The etch step (*Ge)2(*GeH)Ge• + CH2F2(g) → (*Ge)2(*GeH)GeF + CH2F(g) (the dangling bond taking F from CH2F2) on Ge(100)-(2×1), with one H on each dimer atom (1.28 nm² cell) was studied in RPBE//r2SCAN+rVV10 (remark: not checked against measurements), where its energy change on adsorption of the intact reactant (negative if bound) equals 0.15 eV, its ΔE_rxn with reactants and products at infinite separation equals 0.44 eV, its reaction energy before product desorption (relative to isolated reactants) equals 0.58 eV and its E_des of the gaseous product equals -0.14 eV.